Calculated properties

* amorphous B2O3-doped Al2O3 (20 mol% B2O3): r²SCAN with HSE06's shift (remark: a learned potential made the glass) computed Tauc gap 5.92 eV, refractive index at 633 nm 1.650
* a-In2O3-SnO2-ZrO2 (molar ratio 37:39.7:23.3): r²SCAN with HSE06's shift (remark: a learned potential made the glass) refractive index at 633 nm 2.092
* amorphous Hf90Al10 oxynitride with 14% N: DFT-r2SCAN (remark: a learned potential made the glass) static dielectric constant 20.1
* a-Ge34Se30Te26S10: r²SCAN+rVV10 (remark: a learned potential made the glass) density 4.570 g/cm³, Young's modulus 20.9 GPa, mean coordination 2.70, mean bond length 2.473 Å, formation energy -0.106 eV/atom
* a-S36Te34Si30: r²SCAN with HSE06's shift (remark: a learned potential made the glass) refractive index at 1550 nm 2.305
* amorphous Ge oxide: r²SCAN with HSE06's shift (remark: a learned potential made the glass) computed Tauc gap 4.97 eV, refractive index at 633 nm 1.622
* a-HfO2-BaO (molar ratio 83:17): DFT-r2SCAN (remark: a learned potential made the glass) static dielectric constant 17.5
* a-La2O3-ZrO2-HfO2 (molar ratio 33.3:53.3:13.3): DFT-r2SCAN (remark: a learned potential made the glass) static dielectric constant 23.7
* a-SiO2-SrO-P2O5 (molar ratio 66.3:28.4:5.3): r²SCAN with HSE06's shift (remark: a learned potential made the glass) computed Tauc gap 6.65 eV, refractive index at 633 nm 1.555
* amorphous Al50Si35Sc15 oxide: DFT-HSE06 (remark: a learned potential made the glass) computed gap with tail states 5.64 eV
* a-TiO2-ZnO-GeO2-Ta2O5 (molar ratio 43.2:29.2:19.5:8.1): r²SCAN+rVV10 (remark: a learned potential made the glass) density 5.173 g/cm³, Young's modulus 98.9 GPa, mean coordination of the cations 5.11, mean bond length 1.934 Å, formation energy -2.62 eV/atom
* amorphous N55Si45 at 2.895 g/cm³: r²SCAN with HSE06's shift (remark: a learned potential made the glass; this method failed a lab check: refractive index) refractive index at 633 nm 2.195
* a-Si0.56B0.44O0.91N0.58: r²SCAN+rVV10 (remark: a learned potential made the glass) density 2.237 g/cm³, Young's modulus 87.3 GPa, mean coordination of the cations 3.51, mean bond length 1.577 Å, formation energy -1.99 eV/atom
* amorphous Si16Se84: DFT-r2SCAN (remark: a learned potential made the glass) static dielectric constant 6.60
* amorphous Ga60Sn40 oxide: r²SCAN+rVV10 (remark: a learned potential made the glass) density 5.918 g/cm³, Young's modulus 123 GPa, mean coordination of the cations 5.14, mean bond length 1.975 Å, formation energy -1.88 eV/atom
* a-In2O3-SnO2-Ga2O3 (37.8 mol% In2O3 and 10.4 mol% Ga2O3, balance SnO2): DFT-r2SCAN (remark: a learned potential made the glass) static dielectric constant 14.5